DFT results

bare α-Al2O3(0001), Zr atom (bonded to 4 N, and to 3 O of the surface) of intact adsorbed Zr(NMe2)4, coverage 0.73 per nm² by r2SCAN ΔSCF on r2SCAN+rVV10 geometries (remark: not checked against measurements; less sure for a transition metal in a compound) → core-level Zr 3d5/2 binding-energy shift (relative to Zr bonded to 4 N in gaseous Zr(NMe2)4) 1.76 eV, initial-state part of the Zr 3d5/2 shift (relative to Zr bonded to 4 N in gaseous Zr(NMe2)4) 2.73 eV, final-state (screening) part of the Zr 3d5/2 shift (relative to Zr bonded to 4 N in gaseous Zr(NMe2)4) -0.97 eV
Al3Sc (Pm-3m, #221), free-standing (100) nanofilm (thickness 3.06 nm), 15 atomic layers, both faces Al-terminated by RPBE on rescaled r2SCAN geometries (remark: this method missed its lab check on elements' work functions) → workfunction ϕ 4.25 eV
RhSi (Pnma), Co on Si's site by RPBE + defect scattering theory (remark: not checked against measurements; only the initial slope, as a whole at.% may add far less) → Tr(Δρ_0)/(3c) (c → 0) 160 μΩ cm per at.%
isolated slab with 6 metal-atom layers built from bulk P42/nmc HfO2 in the (100) orientation, indexed on a 3.6 × 3.6 × 5.2 Å cell, bare by one-shot HSE06 on r2SCAN+rVV10 orbitals and geometries (remark: not checked against measurements) → bulk energy difference ΔE, parent phase minus monoclinic (P21/c) phase 155.5 meV per cation
gaseous IrS2, name: iridium disulfide by binary-encounter-Bethe (BEB) theory on Hartree-Fock orbitals with an ωB97M-V threshold (remark: not checked against measurements; Hartree-Fock's electronic state may differ from DFT's; spin-contaminated) → Maxwellian-averaged ionization rate coefficient at an electron temperature of 2 eV 4.2e-16 m³/s, Maxwellian-averaged ionization rate coefficient at an electron temperature of 3 eV 3.2e-15 m³/s, Maxwellian-averaged ionization rate coefficient at an electron temperature of 5 eV 1.9e-14 m³/s, Maxwellian-averaged ionization rate coefficient at an electron temperature of 10 eV 9.3e-14 m³/s
amorphous WO3 surface bearing 4.1 OH groups per square nanometer, a model of the native oxide on W metal, reaction O-H* + HfCp2Me2 → O-Hf(C5H5)Me2* + CpH (HfCp2Me2 = bis(cyclopentadienyl)dimethylhafnium), 1.46 nm² cell by optB88-vdW//r2SCAN+rVV10 (remark: r2SCAN+rVV10 missed its lab check on barriers; a higher saddle may lie on the way; an unconfirmed saddle; one patch of a glass that a learned potential made) → activation barrier relative to the adsorbed state 1.17 eV, transition-state energy referenced to the reactants at infinite separation 0.07 eV
MgO (Fm-3m), C on O's site, charge -1, spin 1/2, about D3d symmetry, nucleus: Mg with 5 O at 2.10 to 2.17 Å and 1 C at 2.11 Å, 2.11 Å from the atom with the most spin, mean of 6 alike by DD-PBE0 on HSE06 geometries (remark: the isotropic part lacks core polarization) → ²⁵Mg isotropic hyperfine coupling constant -7.90 MHz, magnesium-25 anisotropic HFCC b defined by A∥ = a_iso + 2b -1.36 MHz
non-crystalline In–Ga–Zn oxide with [In]:[Ga]:[Zn] = 2:1:1, O atom (bonded to 1 In, 1 Ga and 1 Zn; 2.69 Å from the defect) at interstitial H (charge +1; as a hydroxyl; nearest metals Zn at 2.4 Å, In at 2.6 Å, Zn at 2.6 Å, Ga at 2.7 Å and In at 2.8 Å) by LAK on r2SCAN geometries (remark: such values missed their lab check; a learned potential made the glass; includes a lasting rearrangement of the glass) → ¹⁷O quadrupolar coupling constant C_Q 5.13 MHz
CHNH(a) → HCN(a) + H(a) on the Si-terminated (10-12) face of TaSi2 by r2SCAN+rVV10//rev-vdW-DF2 (remark: not checked against measurements) → energy change of the surface reaction, each species adsorbed on its own -0.09 eV
Q³ α-cristobalite SiO2(101) surface (4.9 SiOH nm⁻²), band of the antisymmetric Ru-C stretch of CH bonded to two C and Ru (one mode per cell) at the reacting site after the step O-H* + RuCp2 → O-Ru(C5H5)* + CpH, 1.6 nm² cell by r2SCAN+rVV10 (remark: the product may have lower forms) → d_avg of the bonds involved in the stretching mode 2.087 Å, Cartesian interatomic force constant along the bond 9.7 eV/Å², weight of the assigned motion in the band 70 %
acidic Hf–O hydrolysis (cluster: Hf(OH)3-OHf(OH)3, model for: HfO2, etchant: aq. H3O⁺), 3 further explicit waters, etchant at 1 mol/L, hydrolysis by r2SCAN-D4/SMD//B3LYP-D4 (remark: this method missed its lab check; the metal has fewer neighbors than in many solids, so may react far more easily than its film; the metal may hold too few waters; ωB97M-V's barriers on metals are below measured ones; forms with a further bridge, which can be much lower, were left out) → Gibbs energy of activation at 25 °C taken as the largest increase from the reactants or any preceding minimum 61.1 kJ mol⁻¹, log10 of the per-bond transition state theory rate in s⁻¹ at 25 °C in 1 M etchant 2.1
zinc-blende GaAs, B incorporated on the Ga sublattice paired with the H interstitial, in its lowest form at each charge by DD-r2SCAN → relaxation volume in charge state +1 with the Fermi level at the valence band maximum -8.4 Å3, relaxation volume in charge state +1 with the Fermi level at the conduction band minimum 9.8 Å3, lower bound over defect orientations of the formation energy change per unit tensile biaxial strain in the (001) plane, charge +1, Fermi level at VBM 23 meV/%, (dE_f/dε_∥)_max over orientations, (001) biaxial strain, tension positive, q = +1, E_F = E_VBM 56 meV/%, dE_f/dε for uniaxial stress ∥ [110] (ε > 0 in tension, q = +1, E_F = E_VBM, min. over orientations) -12 meV/%, upper limit over orientations of the formation energy vs. tensile strain slope, uniaxial stress along [110], charge +1, Fermi energy at the valence band edge 37 meV/%
AlN(10-10)-supported Sn_3 cluster (bare support), lowest form found, unreacted with the surface by r2SCAN+rVV10 (remark: this method missed its lab check) → island binding energy per atom with respect to well-separated adatoms (> 0 if bound) 0.51 eV, ΔE for detaching one adatom to infinite separation on the surface 0.93 eV, E_b/n relative to isolated gas-phase atoms (positive = bound) 3.36 eV
free pair of neutral indium and tungsten atoms, lowest electronic state found, relative to the separate atoms by scalar-relativistic r2SCAN (remark: not checked against measurements) → potential energy of interaction with the atoms 0.4 Å apart 8047.4 eV, potential energy of interaction with the atoms 0.45 Å apart 5550.2 eV, potential energy of interaction with the atoms 0.5 Å apart 3939.1 eV, potential energy of interaction with the atoms 0.6 Å apart 2140.2 eV, potential energy of interaction with the atoms 0.7 Å apart 1225.6 eV, potential energy of interaction with the atoms 0.8 Å apart 718.4 eV
freestanding (111)-oriented ZrO2 thin film 4 cation layers thick, cut from the ferroelectric orthorhombic Pca2_1 phase, polar axis c, with 1 × (OH⁻ added on the positive face and H⁺ added on the negative face) per 46 Å² cell by r2SCAN+rVV10 (remark: not checked against measurements) → mean length of the bonds from OH to its 2 coordinating metal ions at the positive polar termination 2.27 Å, average Bader charge of OH coordinated to 2 cations on the positively polarized surface -0.69 e
H_i in amorphous InGaZnO4 generated with a cooling rate of 270 K/ps, 168-atom sample no. 7 by HISS + transition-state theory with r2SCAN prefactors (remark: a learned potential made the glass; the activation energy is too high, to judge by measurements) → activation energy E_a for diffusion of the defect with charge +1 between 100 and 400 °C 1.39 eV, common logarithm of the pre-exponential diffusion constant D₀ in cm² s⁻¹, charge state +1, 100 to 400 °C -0.7
tetragonal HfO2 (P42/nmc) with cation sites 12.5% occupied by Ta and 3.12% vacant as charge compensation, stress-free, one quasi-random Hf27Ta4O64 cell by HSE06 on r2SCAN+rVV10 geometries (remark: not checked against measurements; the tetragonal cell is distorted, and is tetragonal only on average) → E_HOMO − E_HOMO(polar Pca2_1 phase), anion-aligned -0.15 eV, conduction band minimum relative to that of the polar Pca21 phase (aligned at the anions) 0.03 eV
dipolar dissociation (DD) channel e⁻ + SiHF3 → H⁻ + [SiF3]⁺ + e⁻ (gas phase) by B2GP-PLYP-D3(BJ)//ωB97X-D3(BJ) (remark: not checked against measurements) → E_th (thermochemical, 0 K) 12.77 eV
short-circuited Ag(111)/Hf0.5Zr0.5O2(111)/Ag(111) capacitor with the film in the ferroelectric Pca2_1 phase, 6 cation planes thick, ordered alloy, fcc Ag strained to fit the film, abrupt single-domain model, polarization counted from cubic fluorite by r2SCAN+rVV10 (remark: not checked against measurements) → lower principal misfit strain in the electrode fitted to the film (+ tensile, − compressive) -6.6 %, principal strain ε_max of the electrode constrained to the film lattice (negative if compressive) -4.1 %
diamond cubic Si (Fd-3m), B on Si's site next to interstitial F, charge 0, atom: B with 4 Si at 2.01 to 2.09 Å, part of the defect by r2SCAN ΔSCF (remark: such values missed their lab check, which had only other elements; one k-point can split like atoms by about 0.3 eV) → B 1s BE shift referenced to the boron-on-silicon defect with charge -1 0.26 eV, initial-state term of ΔE_B(B 1s) (reference: B on the Si site, defect charge -1) 0.21 eV, final-state contribution to the B 1s core-level shift relative to B on the Si site in charge state -1 0.05 eV
amorphous In-Ga-Zn oxide (In:Ga:Zn = 1:3:2), Ga atom (bonded to 4 O at 1.86 to 1.90 Å), defect-free, quenched sample 2 by HSE06 on r2SCAN geometries (remark: such values missed their lab check; a learned potential made the glass) → ⁷¹Ga quadrupolar coupling constant C_Q -17.6 MHz
gaseous SeOBr, name: bromooxoselenium by ωB97M-V//ωB97X-D3(BJ) → ΔE_relax (cation, neutral geometry → cation geometry) -0.17 eV
Zn(acac) adsorbed on Ni(111), acac: acetylacetonate by r2SCAN+rVV10//rev-vdW-DF2 (remark: the same calculation in rev-vdW-DF2 missed its lab check) → ΔE_form (ref. Zn(s), CH4(g), H2O(g), H2(g)) 4.26 eV
removal of one bromine atom from an isolated SiF3Br molecule to leave SiF3 by CCSD(T)//ωB97X-D3(BJ) (remark: not checked against measurements) → BDE at 0 K 4.25 eV